{"compound": "monoclinic ZrO2", "space_group": "P21/c", "system": "Ti on Zr's site, charge -1, spin 1/2, about C1 symmetry, nucleus: Zr with 7 O at 2.06 to 2.29 Å, 3.43 Å from the atom with the most spin", "method": "r2SCAN on HSE06 geometries", "remark": "hardly checked against measurements for such a metal; the isotropic part is numerically unsure by about 3 MHz; the isotropic part lacks core polarization; in a test radical the isotropic part was over 25% off the all-electron value", "isotropic ⁹¹Zr hyperfine coupling a [MHz]": -3.56}
{"compound": "ordered Hf0.5Zr0.5O2", "space_group": "Pc, no. 7", "system": "nearest-neighbor F_O–Sc_Hf pair, polar orthorhombic phase, Hf and Zr in alternate (001) planes, charge -1, spin 1/2, on the O site with 2 Hf and 1 Zr at a mean 2.11 Å, about C1 symmetry, nucleus: Zr with 6 O at 2.08 to 2.27 Å and 1 F at 2.34 Å, with the most spin", "method": "r2SCAN on HSE06 geometries", "remark": "hardly checked against measurements for such a metal; much of the isotropic part may be the PAW potential's error; the isotropic part is numerically unsure by about 3 MHz; the orbital term is left out, and may be large; the isotropic part lacks core polarization; in a test radical the isotropic part was over 25% off the all-electron value", "isotropic ⁹¹Zr hyperfine coupling a [MHz]": 48.9}